Calculated properties

At the r²SCAN+rVV10 level, a sheet of Bi4SbScTe9 (Cm) (2 monolayers) (remark: doubtful) shows an ionization energy of 5.56 eV.

At the sX-LDA level, the (11-20) face of AtBaBiSr (R3m) (7.5 Å thick) shows an ionization energy of 3.55 eV.

At the HISS level, the (0 1 0) face of Ca2MgN4W (Pmn21) (12.8 Å thick) shows an ionization energy of 3.90 eV.

According to HSEsol, the (0 0 1) face of trirutile-type NiO6Ta2 (9.0 Å thick) has an ionization energy of 8.31 eV.

According to r2SCAN meta-GGA, the (0 1 0) face of As2Ga3P (Cc) (5.9 Å thick) has an ionization energy of 5.32 eV.

At the rSCAN level, the (1 1 0) face of antifluorite GeMg2 (11.2 Å thick) shows an ionization energy of 4.12 eV.

At the r2SCAN meta-GGA level, a (001) film of AgRbS3 (thickness ≈ 10 Å, indices referred to the ordered cell) shows an ionization energy of 4.74 eV.

According to DFT (PBEsol), the (1 0 0) face of Be2SSe4Zn3 (I-4m2) (5.7 Å thick) has an ionization energy of 5.53 eV.

At the HSE06 hybrid DFT level, a (110) film of CaCoH6Li (about 9 Å thick, with fluorine in place of the outermost hydrogen) shows an ionization energy of 6.68 eV.

According to r2SCAN meta-GGA, the (0 1 0) face of AlGaSSe2 (Cc) (11.5 Å thick) has an ionization energy of 6.19 eV.

According to AM05, the (11-20) face of BiCsGaH (P3m1) (6.8 Å thick) has an ionization energy of 3.28 eV.

According to HISS, the (0 1 0) face of H2INa3 (Immm) (9.4 Å thick) has an ionization energy of 5.94 eV.

According to r2SCAN meta-GGA, the (0 1 0) face of CuGeNO (Pmc21) (13.5 Å thick) has an ionization energy of 5.63 eV.

According to vdW-DF2, a sheet of PtS2Cl2 (C2/m) (1 layer) has an ionization energy of 7.02 eV.

According to r2SCAN meta-GGA, the (1 0 0) face of SScSe (P21) (14.7 Å thick) (remark: doubtful: the cells may differ in a second way, such as a distortion that only some of them made, so their differences needn't come from the stated change) has an ionization energy of 4.72 eV.

At the HSE12 level, a sheet of Bi2S3Sb2Te3 shows an ionization energy of 5.49 eV.